Relaxed structures from a DFT study of these cases:
- the reaction Hf* + F* + Hacac(g) → Hf(acac)* + HF(g) at a top Hf atom (originally bonded to 6 F) on amorphous HfOF2
- the reaction Hf(acac)* + 3 F* → Hf vacancy + HfF3(acac)(g) at a top Hf atom (originally bonded to 6 F) on amorphous HfOF2
- the reaction Hf* + 4 F* → Hf vacancy + HfF4(g) at a top Hf atom (originally bonded to 6 F) on amorphous HfOF2
- the reaction Hf* + 4 F* + Hacac(g) → Hf vacancy + HfF3(acac)(g) + HF(g) at a top Hf atom (originally bonded to 6 F) on amorphous HfOF2
- the reaction Hf* + F* + Sn(acac)2(g) → Hf(acac)* + SnF(acac)(g) at a top Hf atom (originally bonded to 6 F) on amorphous HfOF2
- the reaction Hf* + 4 F* + Sn(acac)2(g) → Hf vacancy + HfF3(acac)(g) + SnF(acac)(g) at a top Hf atom (originally bonded to 6 F) on amorphous HfOF2
- a top Hf atom (originally bonded to 6 F) carrying 1 acac (the surface has 1 F fewer) on amorphous HfOF2

They can include metastable forms and reference structures, such as a clean host or a free molecule. Learned potentials proposed many of the starting structures, and made any amorphous part.

A slab (C5F51H7Hf26O28), relaxed in r2SCAN+rVV10 with the first 36 atoms held:
117
Lattice="11.8 0 0 0 11.8 0 0 0 32.5" pbc="T T F"
F 8.302 3.018 6
F 3.425 2.494 6.614
F 1.346 1.052 7.099
F 0.21 4.776 7.08
F 6.943 0.965 7.198
F 10.165 1.207 7.404
F 5.303 10.45 7.397
O 11.278 10.572 7.471
O 2.032 9.123 7.688
Hf 8.49 2.426 7.787
F 11.496 7.227 7.981
Hf 2.991 1.745 8.289
F 5.58 5.36 8.307
F 3.144 11.524 8.331
F 10.253 3.521 8.374
Hf 11.736 0.439 8.486
Hf 0.27 9.194 8.462
Hf 3.799 9.376 8.499
O 4.122 7.472 8.623
O 7.626 3.801 8.783
Hf 11.379 5.32 8.775
F 4.939 1.356 8.904
F 7.758 10.149 8.856
Hf 6.371 11.631 8.862
F 3.465 3.66 9.016
F 1.748 5.72 8.99
F 9.46 5.774 9.131
O 8.056 1.02 9.328
O 1.35 1.747 9.431
Hf 3.831 5.732 9.371
F 10.28 8.85 9.618
Hf 7.201 5.455 9.745
O 7.505 7.398 9.68
O 0.691 10.729 9.743
O 5.174 10.18 9.813
O 10.751 1.074 10.111
F 0.135 4.151 10.289
F 2.742 9.286 10.303
Hf 8.424 8.902 10.458
F 11.455 6.666 10.617
O 5.383 5.452 10.715
F 6.286 0.159 10.902
F 9.149 10.893 10.972
Hf 8.927 1.131 11.117
F 3.44 11.642 11.142
Hf 0.343 2.28 11.193
F 3.116 6.307 11.182
F 9.788 2.93 11.295
F 7.249 2.466 11.524
F 8 5.106 11.566
O 2.176 2.968 11.726
F 4.8 8.162 11.657
O 7.004 9.546 11.732
Hf 1.581 10.555 11.652
Hf 5.031 10.338 11.879
O 0.45 9.019 12.126
O 0.841 0.553 12.218
F 4.767 2.451 12.173
O 9.192 8.173 12.185
Hf 4.862 6.233 12.534
Hf 11.142 7.394 12.52
F 10.229 0.773 12.779
F 7.843 0.601 12.857
O 3.185 10.023 12.937
O 11.633 2.998 13.051
O 6.708 6.78 13.115
F 5.357 0.215 13.177
F 6.161 4.309 13.18
O 10.019 5.67 13.183
Hf 3.125 3.005 13.336
O 0.71 6.078 13.325
Hf 6.438 2.029 13.355
O 3.603 4.929 13.425
Hf 7.437 8.641 13.475
Hf 8.063 5.318 13.846
O 5.62 9.457 13.848
F 8.101 3.128 13.888
O 3.93 7.287 14.03
Hf 11.742 1.143 14.123
F 2.034 1.564 14.35
Hf 11.354 4.575 14.287
F 8.446 10.227 14.295
F 11.037 8.267 14.479
F 4.843 2.413 14.595
F 1.738 4.026 14.614
O 0.336 11.099 14.577
Hf 2.314 6.164 14.683
F 8.473 7.302 14.713
Hf 3.725 9.16 14.689
O 1.86 8.138 15.066
F 9.949 0.85 15.237
F 7.128 0.906 15.176
F 9.59 4.587 15.301
F 11.57 2.712 15.488
F 7.063 5.197 15.469
Hf 0.461 9.489 15.629
F 0.415 5.704 15.787
F 2.464 10.395 15.796
Hf 8.537 11.425 16.011
F 10.188 10.234 16.239
F 3.097 5.697 16.371
O 4.737 8.976 16.481
O 7.383 9.916 16.764
F 0.523 9.369 17.535
F 8.601 0.438 17.717
C 4.881 8.632 17.7
C 7.3 9.247 17.878
H 3.411 7.144 17.969
H 9.303 8.591 18.049
H 2.841 8.78 18.252
C 3.686 8.106 18.413
C 6.121 8.695 18.352
C 8.558 9.1 18.664
H 8.968 10.084 18.903
H 6.166 8.252 19.336
H 3.862 7.975 19.477
H 8.401 8.536 19.579

A slab (C5F51H7Hf26O28), relaxed in r2SCAN+rVV10 with the first 36 atoms held:
117
Lattice="11.8 0 0 0 11.8 0 0 0 32.5" pbc="T T F"
F 8.302 3.018 6
F 3.425 2.494 6.614
F 1.346 1.052 7.099
F 0.21 4.776 7.08
F 6.943 0.965 7.198
F 10.165 1.207 7.404
F 5.303 10.45 7.397
O 11.278 10.572 7.471
O 2.032 9.123 7.688
Hf 8.49 2.426 7.787
F 11.496 7.227 7.981
Hf 2.991 1.745 8.289
F 5.58 5.36 8.307
F 3.144 11.524 8.331
F 10.253 3.521 8.374
Hf 11.736 0.439 8.486
Hf 0.27 9.194 8.462
Hf 3.799 9.376 8.499
O 4.122 7.472 8.623
O 7.626 3.801 8.783
Hf 11.379 5.32 8.775
F 4.939 1.356 8.904
F 7.758 10.149 8.856
Hf 6.371 11.631 8.862
F 3.465 3.66 9.016
F 1.748 5.72 8.99
F 9.46 5.774 9.131
O 8.056 1.02 9.328
O 1.35 1.747 9.431
Hf 3.831 5.732 9.371
F 10.28 8.85 9.618
Hf 7.201 5.455 9.745
O 7.505 7.398 9.68
O 0.691 10.729 9.743
O 5.174 10.18 9.813
O 10.751 1.074 10.111
F 0.129 4.13 10.29
F 2.73 9.263 10.293
Hf 8.411 8.902 10.495
F 11.497 6.663 10.573
O 5.388 5.484 10.727
F 6.267 0.173 10.894
F 9.141 10.902 10.953
Hf 8.937 1.147 11.104
F 3.433 11.638 11.104
Hf 0.343 2.266 11.221
F 3.124 6.315 11.185
F 9.819 2.937 11.316
F 7.234 2.51 11.469
F 8.003 5.134 11.57
Hf 1.577 10.553 11.614
O 2.164 2.97 11.748
F 4.768 8.189 11.694
O 7.018 9.555 11.795
Hf 5.079 10.367 11.869
O 0.45 9.028 12.149
F 4.742 2.505 12.172
O 9.208 8.144 12.186
O 0.843 0.513 12.268
Hf 11.145 7.366 12.465
Hf 4.881 6.265 12.562
F 7.826 0.652 12.785
F 10.259 0.77 12.75
O 3.173 10.082 12.91
O 11.663 2.951 13.102
O 10.067 5.614 13.119
F 5.36 0.257 13.159
F 6.14 4.37 13.153
O 6.716 6.853 13.153
Hf 6.442 2.086 13.313
O 0.733 6.105 13.332
Hf 3.112 3.053 13.363
O 3.573 4.983 13.454
Hf 7.504 8.708 13.616
F 8.122 3.178 13.798
Hf 8.084 5.355 13.803
O 5.606 9.489 13.85
F 8.706 10.414 13.921
O 3.97 7.297 14.128
Hf 11.735 1.085 14.164
Hf 11.373 4.575 14.28
F 2.033 1.601 14.371
F 10.943 8.166 14.421
F 4.851 2.457 14.585
Hf 3.719 9.23 14.575
F 1.726 4.072 14.671
Hf 2.302 6.246 14.721
F 8.572 7.218 14.672
O 0.555 11.102 14.841
F 9.932 0.637 15.141
F 7.213 1.002 15.053
O 1.842 8.309 15.082
F 9.622 4.59 15.285
F 7.094 5.133 15.427
F 11.526 2.635 15.514
Hf 0.22 9.401 15.637
F 7.502 9.371 15.666
F 0.369 5.783 15.777
Hf 8.382 11.243 15.857
F 10.029 9.987 16.179
F 3.712 10.261 16.197
F 3.006 5.782 16.43
O 6.728 11.316 17.087
H 4.355 0.703 17.331
O 9.154 0.351 17.534
F 0.585 9.42 17.494
C 6.348 0.406 17.935
C 4.896 0.439 18.243
H 10.109 2.679 18.345
C 8.619 1.195 18.35
C 7.244 1.288 18.541
H 4.553 11.238 18.507
H 4.659 1.15 19.031
C 9.579 2.066 19.079
H 6.864 2.019 19.239
H 10.33 1.444 19.57
H 9.089 2.708 19.806

A slab (C5F51H7Hf26O28), relaxed in r2SCAN+rVV10 with the first 36 atoms held:
117
Lattice="11.8 0 0 0 11.8 0 0 0 32.5" pbc="T T F"
F 8.302 3.018 6
F 3.425 2.494 6.614
F 1.346 1.052 7.099
F 0.21 4.776 7.08
F 6.943 0.965 7.198
F 10.165 1.207 7.404
F 5.303 10.45 7.397
O 11.278 10.572 7.471
O 2.032 9.123 7.688
Hf 8.49 2.426 7.787
F 11.496 7.227 7.981
Hf 2.991 1.745 8.289
F 5.58 5.36 8.307
F 3.144 11.524 8.331
F 10.253 3.521 8.374
Hf 11.736 0.439 8.486
Hf 0.27 9.194 8.462
Hf 3.799 9.376 8.499
O 4.122 7.472 8.623
O 7.626 3.801 8.783
Hf 11.379 5.32 8.775
F 4.939 1.356 8.904
F 7.758 10.149 8.856
Hf 6.371 11.631 8.862
F 3.465 3.66 9.016
F 1.748 5.72 8.99
F 9.46 5.774 9.131
O 8.056 1.02 9.328
O 1.35 1.747 9.431
Hf 3.831 5.732 9.371
F 10.28 8.85 9.618
Hf 7.201 5.455 9.745
O 7.505 7.398 9.68
O 0.691 10.729 9.743
O 5.174 10.18 9.813
O 10.751 1.074 10.111
F 0.133 4.135 10.289
F 2.73 9.268 10.29
Hf 8.412 8.901 10.505
F 11.503 6.666 10.562
O 5.39 5.487 10.726
F 6.255 0.172 10.89
F 9.142 10.898 10.96
Hf 8.941 1.149 11.105
F 3.43 11.647 11.102
Hf 0.35 2.271 11.221
F 3.125 6.319 11.184
F 9.83 2.936 11.315
F 7.241 2.502 11.449
F 8.016 5.142 11.564
Hf 1.567 10.563 11.611
O 2.171 2.969 11.748
F 4.774 8.194 11.697
O 7.015 9.549 11.816
Hf 5.077 10.375 11.868
O 0.449 9.032 12.144
F 4.747 2.489 12.164
O 9.207 8.149 12.198
O 0.821 0.517 12.264
Hf 11.155 7.363 12.46
Hf 4.878 6.266 12.557
F 7.813 0.628 12.757
F 10.229 0.767 12.806
O 3.173 10.084 12.892
O 11.665 2.954 13.097
F 6.156 4.352 13.124
O 10.082 5.611 13.099
F 5.369 0.248 13.165
O 6.71 6.84 13.173
Hf 6.462 2.094 13.31
O 0.748 6.099 13.318
Hf 3.127 3.047 13.361
O 3.588 4.982 13.454
Hf 7.477 8.707 13.635
F 8.182 3.187 13.711
Hf 8.109 5.339 13.769
O 5.596 9.474 13.885
O 3.97 7.304 14.122
F 8.58 10.409 14.053
Hf 11.73 1.099 14.179
Hf 11.389 4.576 14.278
F 2.03 1.605 14.36
F 10.967 8.122 14.412
F 4.861 2.464 14.57
Hf 3.675 9.24 14.565
F 1.745 4.076 14.671
Hf 2.307 6.247 14.719
F 8.563 7.216 14.681
O 0.56 11.106 14.812
F 7.275 1.108 15.018
O 1.836 8.306 15.07
F 9.964 0.675 15.257
F 9.629 4.621 15.268
F 7.114 5.018 15.383
F 11.541 2.675 15.504
Hf 0.197 9.416 15.624
F 0.393 5.787 15.773
H 6.053 7.086 15.891
O 7.396 9.408 15.942
Hf 8.367 11.341 15.965
F 10.031 9.937 16.063
F 3.664 10.336 16.15
F 3.055 5.822 16.424
C 6.502 7.388 16.842
H 7.471 6.889 16.875
C 6.669 8.857 16.906
O 6.599 11.7 17.041
F 0.613 9.438 17.469
H 5.866 7.018 17.642
F 9.087 11.684 17.679
C 6.051 9.587 17.89
C 5.938 10.993 17.855
H 3.952 11.412 18.412
H 5.465 9.049 18.619
H 5.087 0.956 18.686
C 4.96 11.679 18.74
H 5.07 11.33 19.767

A slab (C5F51H7Hf26O28), relaxed in r2SCAN+rVV10 with the first 36 atoms held:
117
Lattice="11.8 0 0 0 11.8 0 0 0 32.5" pbc="T T F"
F 8.302 3.018 6
F 3.425 2.494 6.614
F 1.346 1.052 7.099
F 0.21 4.776 7.08
F 6.943 0.965 7.198
F 10.165 1.207 7.404
F 5.303 10.45 7.397
O 11.278 10.572 7.471
O 2.032 9.123 7.688
Hf 8.49 2.426 7.787
F 11.496 7.227 7.981
Hf 2.991 1.745 8.289
F 5.58 5.36 8.307
F 3.144 11.524 8.331
F 10.253 3.521 8.374
Hf 11.736 0.439 8.486
Hf 0.27 9.194 8.462
Hf 3.799 9.376 8.499
O 4.122 7.472 8.623
O 7.626 3.801 8.783
Hf 11.379 5.32 8.775
F 4.939 1.356 8.904
F 7.758 10.149 8.856
Hf 6.371 11.631 8.862
F 3.465 3.66 9.016
F 1.748 5.72 8.99
F 9.46 5.774 9.131
O 8.056 1.02 9.328
O 1.35 1.747 9.431
Hf 3.831 5.732 9.371
F 10.28 8.85 9.618
Hf 7.201 5.455 9.745
O 7.505 7.398 9.68
O 0.691 10.729 9.743
O 5.174 10.18 9.813
O 10.751 1.074 10.111
F 0.134 4.146 10.289
F 2.737 9.282 10.303
Hf 8.421 8.9 10.475
F 11.484 6.667 10.602
O 5.387 5.47 10.723
F 6.264 0.17 10.894
F 9.16 10.902 10.963
Hf 8.933 1.138 11.103
F 3.42 11.631 11.142
Hf 0.344 2.28 11.201
F 3.114 6.303 11.184
F 9.81 2.93 11.307
F 7.246 2.492 11.479
F 8.012 5.106 11.563
F 4.771 8.165 11.647
Hf 1.576 10.559 11.642
O 2.174 2.968 11.729
O 7.021 9.545 11.755
Hf 5.055 10.338 11.88
F 4.744 2.484 12.147
O 0.464 9.017 12.13
O 0.802 0.538 12.237
O 9.21 8.133 12.171
Hf 4.869 6.269 12.543
Hf 11.156 7.381 12.504
F 7.801 0.615 12.791
F 10.18 0.815 12.843
O 3.177 10.045 12.963
O 11.659 2.993 13.069
O 10.07 5.617 13.123
O 6.721 6.805 13.118
F 5.326 0.242 13.155
F 6.163 4.313 13.152
Hf 6.419 2.059 13.304
Hf 3.115 3.028 13.343
O 0.742 6.092 13.342
O 3.602 4.959 13.434
Hf 7.488 8.641 13.537
Hf 8.093 5.307 13.799
O 5.607 9.46 13.781
F 8.796 10.354 13.81
F 8.105 3.109 13.853
Hf 11.714 1.142 14.146
O 3.984 7.312 14.105
F 2.015 1.569 14.342
Hf 11.379 4.583 14.281
F 11.057 8.249 14.471
F 4.836 2.433 14.573
F 8.59 7.191 14.626
O 0.278 11.104 14.641
F 1.755 4.033 14.653
Hf 2.337 6.186 14.711
Hf 3.746 9.224 14.68
F 7.12 0.86 15.062
O 1.893 8.16 15.089
F 9.605 4.579 15.268
F 9.876 0.785 15.354
F 7.079 5.164 15.418
F 11.539 2.69 15.504
F 7.539 9.342 15.545
Hf 0.454 9.469 15.639
Hf 8.46 11.178 15.629
F 0.424 5.72 15.796
F 2.437 10.403 15.816
F 10.082 10.127 16.223
F 3.095 5.739 16.417
O 4.986 9.734 16.394
O 7.552 11.209 17.385
H 3.931 7.562 17.499
F 0.495 9.398 17.547
C 5.002 9.406 17.616
H 2.959 8.956 17.965
C 3.934 8.477 18.1
C 7.095 10.64 18.464
C 5.964 9.854 18.565
H 4.049 8.201 19.145
H 8.941 10.526 19.491
H 5.79 9.481 19.564
C 7.931 10.905 19.672
H 8.02 0.184 19.815
H 7.527 10.447 20.57
